Simulation summary

formula; space group; system; method; minimum O-Cu distance [Å]
Cu (copper); Fm3̄m; W_Cu-O_i pair, 108-site supercell, 1.89 Å apart, sharing 3 host neighbours, O beside 3 Cu; r2SCAN; 1.87